Computed values

MACE-MPA-0 (machine-learned potential) run on Cu2PtNiSr4P4 in Imm2, #44, -1% equibiaxial strain in (001) finished: atomic volume = 20.8 Å3/atom